Calculated properties

DFT (PBEsol) gives S at the Σ9 (114)[1-10] symmetric tilt boundary in body-centred cubic W (areal solute density 1.17 atoms/nm²) (remark: the same calculation in r2SCAN missed its lab check) a segregation energy at the most stable site, relative to the most stable site in bulk W (negative = bound) of -3.29 eV.